Computed values

When an In atom (bonded to 5 O; 3.14 Å from the defect) at interstitial H (charge +1; as a hydroxyl; nearest metals In at 2.6 Å, In at 2.6 Å, In at 2.9 Å, Ga at 3.1 Å and In at 3.1 Å) in amorphous InGaZnO4 of low density (5.24 g/cm³) is calculated with LAK on r2SCAN geometries (remark: such values missed their lab check, which had only other elements; a learned potential made the glass), the quadrupole coupling C_Q of ¹¹⁵In is 218 MHz.
When an In atom (neighbours O at 2.13, 2.15, 2.17 and 2.24 Å; H at 1.77 Å; nearest metal In at 3.08 Å; 1.77 Å from the defect) at interstitial H (charge -1; as H on metal; nearest metals In at 1.8 Å, In at 2.5 Å, In at 2.9 Å, Zn at 3.3 Å and Zn at 3.5 Å) in amorphous In-Ga-Zn oxide (In:Ga:Zn = 4:1:1) is calculated with LAK on r2SCAN geometries (remark: such values missed their lab check, which had only other elements; a learned potential made the glass; usually not the lowest form at this charge; includes a lasting rearrangement of the glass), the quadrupole coupling C_Q of ¹¹⁵In is -295 MHz and the field-gradient asymmetry η is 0.89.
When an In atom (bonded to 6 O; 3.67 Å from the defect) at interstitial H (charge -1; as H on metal; nearest metals Zn at 1.7 Å, In at 1.8 Å, Zn at 2.5 Å, In at 2.8 Å and Zn at 3.3 Å) in amorphous In-Zn oxide (In:Zn = 1:1) is calculated with r²SCAN (remark: such values missed their lab check, which had only other elements; a learned potential made the glass; usually not the lowest form at this charge), the quadrupole coupling C_Q of ¹¹⁵In is -243 MHz and the field-gradient asymmetry η is 0.61.
When an In atom (bonded to 5 O at 2.05 to 2.15 Å) in amorphous In-Ga-Zn oxide (In:Ga:Zn = 10:1:1) (defect-free, quenched sample 4) is calculated with LAK on r2SCAN geometries (remark: such values missed their lab check, which had only other elements; a learned potential made the glass), the quadrupole coupling C_Q of ¹¹⁵In is 195 MHz.
We ran HSE06 on r2SCAN geometries on an In atom (bonded to 5 O at 2.08 to 2.27 Å) (the higher in coupling of 2 such) in amorphous In2O3 (defect-free, quenched sample 2) (remark: such values missed their lab check, which had only other elements; a learned potential made the glass) and found that its quadrupole coupling C_Q of ¹¹⁵In is 180 MHz.